First-principles data

Compound; Symmetry; System; Method; Result
AgCu2AuSn2; I4mm; -; GGA-PBEsol; "elastic modulus C33 181.4 GPa; elastic modulus C44 20.24 GPa; Voigt-Reuss-Hill Poisson ratio ν_VRH 0.370; longitudinal sound speed in the polycrystalline material 3.640 km/s; aggregate shear-wave velocity VS 1.652 km/s; θD from elastic constants 212.5 K"
ZnCd2Te3; #156; ε_biax = +0.5% in the (0001) plane; Stillinger-Weber (force field); lowest optical phonon frequency at Γ (imaginary shown as negative) 42.97 cm^-1
ordered YSc0.5In0.5N2; #65; -; PET-MAD-S 1.6+D3(BJ) (machine-learned potential); bulk modulus 169 GPa
AgK2SbO4; #82; ε_biax = -1% in the (001) plane; DD-r2SCANH; calculated lowest direct bandgap 3.852 eV
GeSbAs2; Cm; -; GGA-PBEsol; enthalpy of formation 0.03 eV per atom
InTl2ScCl6; #146; -; GGA-PBEsol; "hole effective mass (harmonic mean over directions) 0.911 mₑ; Hill-averaged shear modulus GH 4.04 GPa; Hill-averaged Young's modulus 11.19 GPa; elastic modulus C11 31.55 GPa; elastic modulus C12 24.24 GPa"
GaZn2CaSi; #107; -; r2SCAN meta-GGA; "DOS near EF (about ±0.2 eV) 0.198 states/eV per atom; Hill-averaged shear modulus GH 53.38 GPa; Hill-averaged Young's modulus 128.6 GPa; elastic modulus C11 140.2 GPa; elastic modulus C12 32.70 GPa; elastic modulus C13 37.29 GPa"
ordered Sc0.5Ga0.5N; #8; uniaxial [010] strain of +2%; HSE06 hybrid DFT; "lattice parameter a 11.31 angstrom; cell length b 3.451 angstrom; c lattice constant 6.029 angstrom; calculated density 4.723 g/cm3; mean nearest-neighbour distance 1.984 angstrom; d_min(Sc–first shell) 2.054 angstrom"
ZnMg2N2; #139; -; TM; calculated lowest direct bandgap 0.367 eV
TiCu2Pt2; I4/mmm; -; rev-vdW-DF2; enthalpy of formation -0.27 eV per atom
Cs2FBr; #166; -; GGA-PBEsol; calculated energy band gap 4.37 eV
AuInSb2; P4/mmm; -; MS2; enthalpy of formation 0.10 eV per atom